SiP, sheet | GGA-PBEsol | calculated maximum gap around the Fermi energy: 1.466 eV | calculated E_gap (HOMO-LUMO): 1.466 eV
V2MoAl (P42/mmc) | r²SCAN | density of states within about 0.4 eV of the Fermi energy: 1.129 states/eV per atom